Task: estimate the transition-state theory on optB88-vdW//r2SCAN+rVV10 (no better than guessing on published processes) result for the initial uptake of bis(cyclopentadienyl)ruthenium after the inhibitor acetic acid (100 Pa; a full layer wherever it stays) on bare TiN(100) vs. amorphous SiO$_2$ (4.1 OH nm⁻²) (precursor supplied at 10 Pa) (remark: r2SCAN+rVV10 missed its lab check on sticking probabilities; first steps on ideal surfaces, not a film's selectivity; one patch of a glass that a learned potential made; the limits are for a further step that takes 1 s or no time; the slab has a lower form; this approach missed its lab check on selectivity; uptake on SiO2 may be too high; uptake on TiN(100) may be too low).
Answer: lower-bound log₁₀ uptake-rate ratio, TiN(100)/SiO$_2$, at 150 °C -10.7 and upper limit of lg(R_TiN(100)/R_SiO$_2$) at T = 150 °C -5.4